Computed values

With DFT-HSE06, we obtain for the (001) surface of Sr5Sb3F (I4/mcm) (ending in half a plane of SbF over 2 Sr, from the bulk band edges) a valence band maximum below the vacuum level of 4.07 eV.

Calculations on the (001) surface of Ba3Bi2Se6 (C2/m) (ending in half a plane of Se over Bi, from the bulk band edges) with DFT-HSE06 yield a valence band maximum below the vacuum level of 5.50 eV.

Calculations on a CuTiP2O8(011) slab (P21/m, no. 11) (outermost layer half a layer of O, subsurface Cu, half a layer of O and P, from the bulk band edges) with DFT-r2SCAN yield a valence band maximum below the vacuum level of 8.48 eV.

Calculations on the (110) surface of KTl2MoF6 (Fm-3m) (ending in 2 F over KTl2MoF2, from the bulk band edges) with DFT-HSE06 yield a valence band maximum below the vacuum level of 4.67 eV.

Calculations on the (11-20) surface of delafossite CuScO2 (R-3m) (ending in CuScO2 over CuScO2, from the bulk band edges) with DFT-HSE06 yield a valence band maximum below the vacuum level of 4.81 eV.

With r2SCAN+rVV10, we obtain for a Sc2Rb3Cl9(10-11) slab (R-3c, no. 167) (outermost layer Cl (out of RbCl3), subsurface RbCl2 (out of RbCl3), Sc, Cl, RbCl, Cl, Sc, RbCl3, RbCl3 and Sc, from the bulk band edges) a valence band maximum below the vacuum level of 7.76 eV.

Calculations on the (121) surface of LiCuVO4 (Imma) (ending in O over half a plane of Li and 3 O, from the bulk band edges) with DFT-HSE06 yield a valence band maximum below the vacuum level of 7.82 eV.

With DFT-HSE06, we obtain for a Zn4CdSe5(100) slab (I-4m2, no. 119) (outermost layer Zn4CdSe5, subsurface Zn4CdSe5, from the bulk band edges) a valence band maximum below the vacuum level of 6.25 eV.